Computed values

At the r²SCAN level, CuMg₂F₆ (space group No. 136) shows a highest phonon frequency of 609 cm-1 and a highest longitudinal phonon frequency at gamma of 609 cm-1.